Simulation summary

monoclinic HfO2, space group P21/c, doped with strontium (3.12% of cation sites) and containing 1.56% compensating oxygen vacancies, on a (001) polar-phase template at 0% epitaxial strain, in its own energetically favored orientation, one Hf31SrO63 quasirandom configuration by LDA (remark: not checked against measurements) => energy difference from the polar Pca2_1 film, E − E_film(Pca2_1) -30.6 meV per formula unit
Hf0.5Zr0.5O2, tetragonal, S.G. P42/nmc, on a (111) polar-phase template at 0% epitaxial strain, in its own energetically favored orientation, one Hf16Zr16O64 quasirandom configuration by PBEsol (remark: the same calculation in r2SCAN+rVV10 missed its lab check) => energy difference from the polar Pca2_1 film, E − E_film(Pca2_1) 51.3 meV per formula unit
tetragonal (P42/nmc) Hf0.5Zr0.5O2 with Al on 6.25% of the cation sites and compensating vacancies on 1.56% of the O sites, clamped to the polar phase's (111) plane at -2% biaxial strain, in its own lowest orientation, one quasi-random Hf15Zr15Al2O63 cell by HSE06 on r2SCAN+rVV10 geometries (remark: the same calculation in r2SCAN+rVV10 missed its lab check; the polar phase is strongly distorted; the tetragonal cell is distorted, and is tetragonal only on average) => energy difference from the polar Pca2_1 film, E − E_film(Pca2_1) -14.3 meV per formula unit
Ba-doped antipolar orthorhombic Pbca HfO2 with 3.12% Ba on the cation sites and 1.56% charge-compensating O vacancies on the O sites, on a (111) polar-phase template at 0% epitaxial strain, in its own energetically favored orientation, one Hf31BaO63 quasirandom configuration by PBEsol (remark: not checked against measurements) => energy difference from the polar Pca2_1 film, E − E_film(Pca2_1) -16.4 meV per formula unit
polar orthorhombic (Pca21) ZrO2 with Gd on 6.25% of the cation sites and compensating vacancies on 1.56% of the O sites, clamped to the polar phase's (001) plane at -3% biaxial strain, in its own lowest orientation, one quasi-random Zr30Gd2O63 cell by r2SCAN+rVV10 (remark: not checked against measurements) => energy difference from the polar Pca2_1 film, E − E_film(Pca2_1) -58.1 meV per formula unit
monoclinic ZrO2, space group P21/c, doped with magnesium (3.12% of cation sites) and containing 1.56% compensating oxygen vacancies, on a (001) polar-phase template at -3% epitaxial strain, in its own energetically favored orientation, one Zr31MgO63 quasirandom configuration by LDA (remark: not checked against measurements) => energy difference from the polar Pca2_1 film, E − E_film(Pca2_1) -22.7 meV per formula unit
antipolar o-HfO2 (Pbca) with Ce substituted at 6.25% of the cation sites, on a (001) polar-phase template at +2% epitaxial strain, in its own energetically favored orientation, one Hf30Ce2O64 quasirandom configuration by PBEsol (remark: not checked against measurements) => energy difference from the polar Pca2_1 film, E − E_film(Pca2_1) -17.8 meV per formula unit
nonpolar orthorhombic Pbcn polymorph of HfO2, in-plane cell vectors of the polar phase's (111) plane scaled by +3% biaxial strain, own orientation of lowest energy by r2SCAN (remark: not checked against measurements) => energy difference from the polar Pca2_1 film, E − E_film(Pca2_1) -10.4 meV per formula unit
antipolar o-Hf0.5Zr0.5O2 (Pbca) with Ce substituted at 6.25% of the cation sites, on a (001) polar-phase template at +2% epitaxial strain, in its own energetically favored orientation, one Hf15Zr15Ce2O64 quasirandom configuration by HSE06 on r2SCAN+rVV10 geometries (remark: not checked against measurements) => energy difference from the polar Pca2_1 film, E − E_film(Pca2_1) -6.9 meV per formula unit
tetragonal (P42/nmc) ZrO2:Sc with Sc at a cation-site fraction of 6.25% and compensating V_O at an O-site fraction of 1.56%, on a (001) polar-phase template at -3% epitaxial strain, in its own energetically favored orientation, one Zr30Sc2O63 quasirandom configuration by LDA (remark: the same calculation in r2SCAN+rVV10 missed its lab check) => energy difference from the polar Pca2_1 film, E − E_film(Pca2_1) -48.4 meV per formula unit
tetragonal (P42/nmc) ZrO2:Y with Y at a cation-site fraction of 6.25% and compensating V_O at an O-site fraction of 1.56%, on a (001) polar-phase template at -2% epitaxial strain, in its own energetically favored orientation, one Zr30Y2O63 quasirandom configuration by r2SCAN (remark: the same calculation in r2SCAN+rVV10 missed its lab check) => energy difference from the polar Pca2_1 film, E − E_film(Pca2_1) -6.6 meV per formula unit